DFT results

Crystal, Symmetry, Case, Method, Remark, "E_MCA (positive: easy axis, negative: easy plane) [meV/atom]", K_MCA (> 0 for an easy axis) [MJ/m³], Orbital magnetic moment μL of the most magnetic species [μ_B], E(ε) − E(0) [meV/atom], Axial stress under uniaxial loading (tensile positive) [GPa]
CrNi3Pt4, I4/mmm, "uniaxially strained by -3.6% along [001], zero transverse strain", DFT (LDA), doubtful, -0.097, -1.277, 0.051, 19.30, -14.07